At the transition-state theory on optB88-vdW//r²SCAN+rVV10 level, the reaction C4H11OSi* → CH3* + C3H8OSi* at a full inhibitor layer of methoxytrimethylsilane (bound by SiMe3(OMe) → SiC4H11O* + ½ H2; 2.7 per nm²) on bare W(110) (1.48 nm² cell) (remark: r2SCAN+rVV10 missed its lab check on layers' densities and losses; other bonds change too; some of the layer's molecules broke further as it was packed; the products may lie far above their lowest places; with estimated vibrations) shows a lg(r_net / s⁻¹) per site, competing pathways excluded, T = 150 °C of 0.7, a lg(r_net / s⁻¹) per site, competing pathways excluded, T = 250 °C of 3.1, a lg(r_net / s⁻¹) per site, competing pathways excluded, T = 350 °C of 4.7 and a lg(r_net / s⁻¹) per site, competing pathways excluded, T = 450 °C of 5.9. According to transition-state theory on r²SCAN+rVV10, the reaction Ru(EtCp)2 → C14H17Ru* + H* (by C-H scission; Ru(EtCp)2 = bis(ethylcyclopentadienyl)ruthenium) at a full inhibitor layer of butyltrihydroxysilane (bound by Si(nBu)(OH)3 → SiC4H11O3* + ½ H2; 5.4 per nm²), less one molecule per cell, on Cu (111), bare (1.48 nm² cell, gas at 10 Pa) (remark: not checked against measurements; a higher saddle may lie on the way; an unconfirmed saddle; assumes that the H is carried off; the inhibitors move aside, over an unknown barrier; the reference layer relaxed to a lower form; with estimated vibrations) has a lg(r_net / s⁻¹) per site, competing pathways excluded, T = 150 °C of -26.6, a lg(r_net / s⁻¹) per site, competing pathways excluded, T = 250 °C of -21.6 and a lg(r_net / s⁻¹) per site, competing pathways excluded, T = 350 °C of -18.2.